DFT results

Calculations on polar orthorhombic HfO$_{2}$ (space group Pca2_1) with 6.25% of the cations replaced by Mg and 12.5% by Nb (zero stress, single Hf$_{26}$Nb$_{4}$Mg$_{2}$O$_{64}$ SQS, homogeneous polarization switching via Pbcm, O ions crossing the cation planes) with HSE06 on r²SCAN+rVV10 geometries yield a theoretical electronic band gap (at the transition state) of 4.03 eV.
Calculations on a slab of Pca2_1 Hf$_{0.5}$Zr$_{0.5}$O$_{2}$(111) in contact on both sides with the (111) surface of short-circuited iridium electrodes (6 cation planes thick, ordered alloy, fcc Ir strained to fit the film, abrupt single-domain model, polarization counted from cubic fluorite, polarized from bottom to top, with one O vacancy just above cation plane 1 from the bottom (by its place in the cubic fluorite), on a site that is threefold in the bulk, one per 45 Å², neutral cell, planes counted from the interface that the polarization points away from) with r²SCAN+rVV10 (remark: not checked against measurements) yield a DOS at the Fermi level in cation layer 1 of 0.067 per eV per cation, a DOS at the Fermi level in cation layer 2 of 0.0033 per eV per cation, a DOS at the Fermi level in cation layer 3 of 0.00018 per eV per cation, a DOS at the Fermi level in cation layer 4 of 0.00019 per eV per cation, a DOS at the Fermi level in cation layer 5 of 0.0035 per eV per cation and a DOS at the Fermi level in cation layer 6 of 0.064 per eV per cation.
Calculations on a free-standing 1.08 nm thick (100) film of PtAl2 (space group Fm-3m) (7 atomic layers, both faces Al-terminated) with RPBE on rescaled r²SCAN geometries yield a Fermi-level DOS per atom of 0.522 states/(eV atom).
Calculations on the aqueous oxidation of the Si-Ge bond of Si(GeH3)2(OH)-GeH3 (a cluster model of SiGe) by H2O2 with F⁻ (3 further explicit waters, etchant at 1 mol/L, its parts already together, multistep oxidation) with LC-ωPBE-D3(BJ)/SMD//B3LYP-D4 (remark: this method missed its lab check; ωB97M-V's barriers for Ge and SiGe are far above those from measured etch rates) yield a ΔG‡(25 °C, largest rise from reactants or any earlier minimum) of 105.6 kJ mol⁻¹ and a log10 k (Eyring, per bond, k in s⁻¹, 25 °C, 1 M preassociated etchant) of -5.7.
Calculations on one H2 molecule on free-standing graphene with a 16-atom hole (four rings, fused as in pyrene) whose 10 rim atoms are replaced by O with rev-vdW-DF2 on r²SCAN+rVV10 geometries (remark: r2SCAN+rVV10 missed its lab check on the few such cases measured; partly strain, at r2SCAN+rVV10's lattice constant) yield an activation energy for permeation from the physisorbed state of 0.012 eV.
With LAK with a full core hole on r²SCAN geometries, we obtain for an O atom (neighbours Ga at 1.85 Å (which has 4 O), Ga at 1.87 Å (4 O), Ga at 2.03 Å (4 O); 2.97 Å from the defect) at an O vacancy (charge +2; the missing O was bonded to 3 Ga and 1 Zn; nearest metals Ga at 1.9 Å, Zn at 2.4 Å, Ga at 2.4 Å, Ga at 2.5 Å and Ga at 3.2 Å) in amorphous Ga-Zn mixed oxide with a molar Ga-to-Zn ratio of 5:1 (broadened by 1 eV, energy scale aligned to the experimental peak of ZnO) (remark: such values missed their lab check; a learned potential made the glass) an energy position of peak 5 of 5 in the O K-edge X-ray absorption near-edge structure of 545.3 eV.
With DFT-r2SCAN, we obtain for the oxygen vacancy with added hydrogen near the interface between HfO$_{2}$ and (001) silicon (6.5 Å from the upper (001) face of Si, interface 1, into amorphous HfO$_{2}$) (remark: one site in one model; one charge is only metastable; the passivant doesn't stay bonded at the defect; its depth differs with its charge; the same calculation in HSE06 missed its lab check) an E$_{t}$ − E$_{v}$ (+2/+1), Si of -1.27 eV.
Calculations on vacancy-mediated migration of indium in Ru$_{2}$Al$_{3}$ intermetallic (space group I4/mmm) (replacing ruthenium, with a ruthenium-site vacancy as its partner) with PBEsol on r²SCAN geometries (remark: not checked against measurements; an upper bound; activation energies built on it missed their lab check) yield an in-plane migration barrier, (001) plane of 3.35 eV, an upper-bound activation energy for migration in three dimensions of 6.47 eV and an energy of the highest solute–vacancy exchange transition state above the lowest-energy solute–vacancy pair of 2.30 eV.
With HSE06 on r²SCAN+rVV10 geometries, we obtain for Ti-substituted Zn$_{0.67}$Mg$_{0.33}$O in the rocksalt structure (cation-site occupancy: 4.17% Ti, 4.17% compensating vacancies) (σ = 0, single SQS configuration, Zn$_{28}$Mg$_{16}$Ti$_{2}$O$_{48}$) (remark: this method missed its lab check) a theoretical electronic band gap (counting any defect levels) of 3.74 eV.
With DD-r²SCAN, we obtain for the aluminum-oxygen pair ($\mathrm{Al_{Si}}$–$\mathrm{O_{i}}$) in 4H-SiC (most stable configuration of each charge state) (remark: not checked against measurements) an Ω$_{rel}$ for q = +1 with E$_{F}$ at the valence-band maximum of 12.5 Å3, a defect relaxation volume in charge state +1 at E$_{F}$ = E$_{CBM}$ of 13.0 Å3, a slope of defect formation energy vs. (001) biaxial tensile strain, charge state +1, Fermi level at VBM of -324 meV/%, a minimum ∂E$_{form}$/∂ε over orientations, uniaxial tension along [100] with lateral relaxation, charge state +1, Fermi level at E$_{v}$ of -147 meV/% and a max ∂E$_{form}$/∂ε for [100] uniaxial stress, tension positive, maximum taken over orientations, charge state q = +1, ε$_{F}$ = VBM of -94 meV/%.
With r²SCAN with semicore states, we obtain for an O atom (bonded to 1 In, 1 Ga and 1 Zn at 1.84 to 2.11 Å) in a-In–Ga–Zn–O with cation ratio In:Ga:Zn = 2:1:3 (undefected host, quenched structure no. 6) (remark: such values missed their lab check; a learned potential made the glass) a nuclear quadrupole coupling constant C_Q of ¹⁷O of -5.36 MHz.
Calculations on the oxygen-yttrium pair (ON–YAl) in aluminum nitride (AlN) (charge -1, atom: Al with 1 O at 1.76 Å and 3 N at 1.86 to 1.91 Å, 1.8 Å from the defect) with HSE06 ΔSCF on r²SCAN geometries (remark: such values missed their lab check, which had only other elements) yield an Al 2p BE shift vs. pristine crystal of -0.26 eV.
Calculations on an ordered monolayer of the phosphonic acid C8H19O3P (R-PO(OH)2 → RPO3H* + ½ H2, R = octyl) on bare WC(0001), ending in W (3.42 molecules per nm², 1 per cell) with BEEF-vdW on rev-vdW-DF2 geometries (remark: this kind of calculation missed its lab check; such changes were mostly too negative) yield a work function shift ΔΦ on coating of -2.44 eV.
Calculations on interstitial manganese ($\mathrm{Mn_{i}}$) in zinc-blende BP with DFT-HSE06 (remark: a lower state may be missing; this method missed its lab check) yield a q$_{min}$ (lowest stable charge state) of -1 e.
With DFT-r2SCAN, we obtain for W incorporated on an interfacial Sc lattice site in a commensurate Al$_{3}$Sc(111)/Ru(0001) heterostructure (ground-state site, 1 solute atom / 0.87 nm², 3:13 surface-cell match, in-plane rotation 16.1°, strain in Ru 2.7% and 2.7%) (remark: an idealized interface, with no sites tried inside the Ru) a r$_{min}$(W–Al) measured from the solute of 2.66 angstrom, a r$_{min}$(W–Ru) measured from the solute of 2.89 angstrom, a Bader partial charge of the W impurity atom of -2.54 e and a V$_{Vor}$(W solute) of 15.4 Å3.
With PBE0-D3(BJ)//ωB97X-D3(BJ), we obtain for the gas-phase dissociative ionization e⁻ + SbMe2(tBu) → SbMe2 + tBu⁺ + 2 e⁻ (remark: not checked against measurements) a thermodynamic energy threshold E$_{thr}$ at 0 K of 8.78 eV.